GGA-PBE gives the (111) surface plane of diamond-cubic Ge (16.6 Å film, hydrogen-capped) an electron affinity of 4.2 eV.